Q: What does GGA-PBEsol give for Si incorporated on the C sublattice (site 3 of 3) in Ti₅RuAlC₃ (titanium ruthenium aluminum carbide) in R3m (1/12 substitution)?
A: The electronic density of states near the Fermi level (within about 0.4 eV) is 0.486 states/eV per atom.

Q: What does r²SCAN give for a neutral Mg vacancy (site 1 of 2) in intermetallic Mg₃AgIn₁₂ in P4/mmm (supercell of 32 atoms)?
A: The electronic density of states near the Fermi level (within about 0.4 eV) is 0.411 states/eV per atom.

Task: estimate the r²SCAN result for Nb incorporated on the vanadium sublattice (8-fold site) in intermetallic V₇Sn in I4/mmm (1/28 substitution).
Answer: electronic density of states near the Fermi level (within about 0.4 eV) 1.106 states/eV per atom

Task: estimate the OFR2 result for neutral N in an interstitial position in intermetallic CoPtNi₂ in I4̄m2 (supercell of 32 atoms).
Answer: electronic density of states near the Fermi level (within about 0.4 eV) 1.174 states/eV per atom, spin polarization P close to the Fermi level -51.42 % and highest spin moment of any atom 1.873 μB

Q: What does MS-B86bl give for intermetallic Zr₄IrPt₇Ag₄ in C2/m (dopants on nearby sites)?
A: The electronic density of states near the Fermi level (within about 0.4 eV) is 0.371 states/eV per atom.

Task: estimate the HSE result for Se substituting for C (site 2 of 2) in Hf8C3N2 in C2/m (1 in 6).
Answer: electronic density of states near the Fermi level (within about 0.4 eV) 0.364 states/eV per atom

Q: What does r²SCAN give for a neutral Zn vacancy (site 1 of 3) in intermetallic Sr₄PdZn₃ in Pmm2 (supercell of 32 atoms)?
A: The electronic density of states near the Fermi level (within about 0.4 eV) is 0.666 states/eV per atom.

Task: estimate the rMS-RPBEl result for intermetallic AuCu₅Zn₂ in Pbam.
Answer: electronic density of states near the Fermi level (within about 0.4 eV) 0.288 states/eV per atom

Q: What does r²SCAN give for P incorporated on the O sublattice (next to 2 Ru) in Ba₃ZrRu₂O₉ (barium zirconium ruthenium oxide) in P6₃/mmc (1/18 substitution)?
A: The electronic density of states near the Fermi level (within about 0.4 eV) is 0.400 states/eV per atom.

Task: estimate the r2SCAN+rVV10 result for neutral O in an interstitial position in Ru₃PtNi₃Ge₄ (ruthenium platinum nickel germanide) in P3m1 (supercell of 33 atoms).
Answer: electronic density of states near the Fermi level (within about 0.4 eV) 0.610 states/eV per atom

Q: What does BEEF-vdW give for P incorporated on the C sublattice (next to 3 Nb and 3 W) in Ta₃Nb₃W₂C₄ (tantalum niobium tungsten carbide) in P3m1 (1/16 substitution)?
A: The electronic density of states near the Fermi level (within about 0.4 eV) is 0.399 states/eV per atom.

Q: What does vdW-DF3-opt1 give for SrCaMg₈Ge₆ (strontium calcium magnesium germanide) in I4/mmm?
A: The electronic density of states near the Fermi level (within about 0.4 eV) is 0.201 states/eV per atom.

Q: What does GGA-PBEsol give for neutral antisite Ga on the As sublattice (site 2 of 3) in Ga₆Al₂N₅As₃ in P1 (supercell of 32 atoms) (remark: doubtful: it relaxed to a cell whose proportions differ from the given one's by over 8%)?
A: The electronic density of states near the Fermi level (within about 0.4 eV) is 0.117 states/eV per atom.

Task: estimate the LDA result for neutral B in an interstitial position in Ta₄Nb₂C₃ (tantalum niobium carbide) in P3m1 (supercell of 36 atoms).
Answer: electronic density of states near the Fermi level (within about 0.4 eV) 0.360 states/eV per atom

Q: What does r²SCAN give for Cu substituting for Ni in Y3Pt2Ni in P4/mmm (11.1% Cu) (remark: doubtful: the k-mesh, or the interpolation on it, may be too coarse)?
A: The electronic density of states near the Fermi level (within about 0.4 eV) is 0.539 states/eV per atom.

Task: estimate the HSE result for intermetallic TiRhCu₄ in F4̄3m.
Answer: electronic density of states near the Fermi level (within about 0.4 eV) 0.515 states/eV per atom

Task: estimate the optB88-vdW result for W3Mo3Pt2 in P4mm.
Answer: electronic density of states near the Fermi level (within about 0.4 eV) 0.831 states/eV per atom

Q: What does GGA-PBEsol give for Pd3Hg4 in Immm?
A: The electronic density of states near the Fermi level (within about 0.4 eV) is 0.331 states/eV per atom.

Task: estimate the r2SCAN+rVV10 result for intermetallic Y₃Pd₁₂Ag in P4/mmm.
Answer: electronic density of states near the Fermi level (within about 0.4 eV) 0.616 states/eV per atom

Q: What does HSE give for Rh incorporated on the Co sublattice in CoPdP (cobalt palladium phosphide) in P4/nmm (1/8 substitution)?
A: The electronic density of states near the Fermi level (within about 0.4 eV) is 0.184 states/eV per atom.

Q: What does r²SCAN give for diiron silicide in P3̄m1 (remark: doubtful)?
A: The electronic density of states near the Fermi level (within about 0.4 eV) is 0.417 states/eV per atom, the spin polarization P close to the Fermi level is 34.55 % and the highest spin moment of any atom is 2.801 μB.

Task: estimate the r²SCAN result for intermetallic AgAuSn in F4̄3m.
Answer: electronic density of states near the Fermi level (within about 0.4 eV) 0.372 states/eV per atom

Q: What does N12 give for a neutral Al-on-Ti antisite (site 5 of 6) in Ti6Cu5Al in P4mm (48-atom cell)?
A: The electronic density of states near the Fermi level (within about 0.4 eV) is 0.651 states/eV per atom.

Q: What does r2SCAN+SOC give for Au substituting for Pd (site 2 of 5) in CaPd12Sn3 in P4/mmm (8.33% Au)?
A: The electronic density of states near the Fermi level (within about 0.4 eV) is 0.331 states/eV per atom.